First-principles data

With r2SCAN shifted to the HSE06 gap with spin–orbit coupling, we obtain for SrBiF5 (C2/c) a direct-transition absorption onset at α = 1 × 10⁴ cm⁻¹ of 5.19 eV, a calculated blueshift of the absorption onset from the bandgap of 0.02 eV, a direct-transition absorption onset at α = 10 × 10⁴ cm⁻¹ of 5.43 eV, an α_direct at λ = 589 nm of 0.00 per μm and an ideal solar conversion efficiency of a 0.5 micron thick PV cell without phonon-assisted absorption of 0.0 %.
Calculations on NiAl2S4 (R-3m) with r2SCAN+rVV10 shifted to the HSE06 gap yield a calculated blueshift of the absorption onset from the bandgap of 0.34 eV, a direct-transition absorption onset at α = 10 × 10⁴ cm⁻¹ of 2.84 eV, an α_direct at λ = 589 nm of 0.00 per μm and an ideal solar conversion efficiency of a 0.5 micron thick PV cell without phonon-assisted absorption of 12.2 %.